Formula; Space group; Case; Theory; Remark; Result
RuAl; #221; vacancy-mediated migration of Mo, starting from Mo_Ru + V_Ru, lowest-energy pair with Mo moved to the Al site; PBEsol on r²SCAN geometries; "not checked against measurements; an upper bound; activation energies built on it missed their lab check"; "barrier to long-range 3D migration 2.68 eV; highest transition-state energy among the impurity hops, referenced to the ground-state impurity–vacancy complex 1.94 eV"
TiTaN2; #141; Pd hopping between interstitial positions, ordered alloy; optB86b-vdW on r²SCAN geometries; not checked against measurements; "diffusion barrier along [010] 0.76 eV; barrier to long-range 3D migration 0.93 eV; solution energy at the highest saddle point, relative to bulk Pd 9.57 eV"
RuSi; #221; vacancy-mediated migration of Li, substitutional on the Ru site, paired with V_Ru; optB86b-vdW on r²SCAN geometries; "not checked against measurements; an upper bound; sensitive to the numerical settings; activation energies built on it missed their lab check"; "barrier to long-range 3D migration 3.60 eV; highest transition-state energy among the impurity hops, referenced to the ground-state impurity–vacancy complex 1.71 eV"
diffusion of the pair of substitutional Ti and a vacancy on Ni sites along the Σ5 (210)[001] symmetric tilt grain boundary in CsCl-type NiAl; -; -; PBEsol; "not checked against measurements; the defect's lowest form includes an antisite, and might come apart; a path might leave an antisite behind; a lower path may exist"; "migration energy barrier in the [001] direction 2.17 eV; migration energy barrier in the [1-20] direction 2.94 eV; lowest-direction migration energy relative to bulk -0.57 eV; migration barrier in the easiest direction minus the bulk's, plus the segregation energy -1.88 eV"
cubic BAs; F-43m; Pt migration by the interstitial mechanism, path: the lowest for long-range travel, charge 0; r2SCAN; not checked against measurements; "activation barrier for hopping 1.06 eV; ΔV_m (> 0 if the migration barrier rises under compression) 6.3 Å^3; biaxial strain sensitivity of the activation energy for migration, (001) plane, tension positive, signed minimum over orientations -121 meV/%; strain derivative of the migration barrier for biaxial strain in the (001) plane (tensile positive), maximum over orientations -14 meV/%; minimum strain derivative of the migration barrier over orientations, uniaxial stress along [110] (tensile strain positive) -112 meV/%; largest (most positive) strain coefficient of the migration energy among orientations, under uniaxial tension along [110] 99 meV/%"
TiB2; P6/mmm; Au migration by the interstitial mechanism; optB86b-vdW on r²SCAN geometries; not checked against measurements; "in-plane migration barrier, (001) plane 2.71 eV; upper bound on the migration barrier for three-dimensional diffusion 3.27 eV; relative energy of the true interstitial configuration, referenced to the most stable configuration with the atom on a host site 2.31 eV; activation energy for migration as a true interstitial, with no stop on a host atom's site 0.40 eV"
Ru2Al3; #139; vacancy-mediated migration of Ag, substitutional on the Ru site, paired with V_Ru; PBEsol on r²SCAN geometries; "not checked against measurements; an upper bound; activation energies built on it missed their lab check"; "in-plane migration barrier, (001) plane 3.35 eV; upper bound on the migration barrier for three-dimensional diffusion 6.65 eV; highest transition-state energy among the impurity hops, referenced to the ground-state impurity–vacancy complex 2.22 eV"
PtAl2; #225; vacancy-mediated migration of Os, substitutional on the Al site, paired with V_Al; RPBE on r²SCAN geometries; "not checked against measurements; activation energies built on it missed their lab check"; "barrier to long-range 3D migration 2.41 eV; highest transition-state energy among the impurity hops, referenced to the ground-state impurity–vacancy complex 2.41 eV"
wurtzite BeO; -; He hopping between interstitial positions, path: the lowest for long-range travel along one line, charge 0; HSE06; not checked against measurements; "activation barrier for hopping 1.82 eV; ΔV_m (> 0 if the migration barrier rises under compression) 2.2 Å^3; rate of change of the diffusion barrier with equibiaxial tensile strain in the (001) plane -160 meV/%; dE_m/dε (uniaxial stress ∥ [100], tensile ε > 0) -60 meV/%"
Si adatom on the Si/W-terminated (103) surface of C11b WSi2; -; unreconstructed surface; r2SCAN; "this method missed its lab check on pure metals' adatoms; this ideal face wouldn't be stable in equilibrium"; "activation energy for migration along [010] 0.37 eV; migration energy barrier E_m along [010] with respect to the path's lowest metastable configuration 0.10 eV; activation energy for migration across [010] 0.89 eV; migration barrier across [010] relative to the lowest metastable state on the path 0.84 eV"
NiSi2; #225; vacancy-mediated migration of Hf, substitutional on the Ni site, paired with V_Ni; PBEsol on r²SCAN geometries; "not checked against measurements; activation energies built on it missed their lab check"; "barrier to long-range 3D migration 3.02 eV; highest transition-state energy among the impurity hops, referenced to the ground-state impurity–vacancy complex 3.02 eV"
Ta2AlC; #194; vacancy-mediated migration of Mo, substitutional on the Al site, paired with V_Al; optB86b-vdW on r²SCAN geometries; "not checked against measurements; activation energies built on it missed their lab check"; "in-plane migration barrier, (001) plane 1.27 eV; highest transition-state energy among the impurity hops, referenced to the ground-state impurity–vacancy complex 1.27 eV"
Ni3Si; #221; Cd hopping between interstitial positions; PBEsol on r²SCAN geometries; not checked against measurements; "barrier to long-range 3D migration 1.98 eV; solution energy at the highest saddle point, relative to bulk Cd 7.19 eV"
α-Al2O3; R-3c; Pt migration by the interstitial mechanism, path: the lowest for long-range travel, charge +2; HSE06; "a change of spin could lower the barrier; not checked against measurements"; activation barrier for hopping 2.75 eV
diffusion of the pair of substitutional Mg and a vacancy on Si sites in bulk tetragonal MoSi2; -; -; RPBE; the same calculation in r2SCAN missed its lab check; barrier to migration 0.78 eV
ScAl; #221; vacancy-mediated migration of Mg, substitutional on the Al site, paired with V_Al; RPBE on r²SCAN geometries; "not checked against measurements; the whole cell distorts, so it may depend on the cell's size; an upper bound; activation energies built on it missed their lab check"; "barrier to long-range 3D migration 2.55 eV; highest transition-state energy among the impurity hops, referenced to the ground-state impurity–vacancy complex 2.18 eV"